Q: What does evGW0@r²SCAN give for Sb incorporated on the P sublattice (Sb_P) (site 3 of 5) in GaAl₅P₅As (space group No. 6) (substituted fraction x = 1/10)?
A: The calculated largest gap near EF is 1.855 eV and the calculated E_LUMO − E_HOMO is 1.855 eV.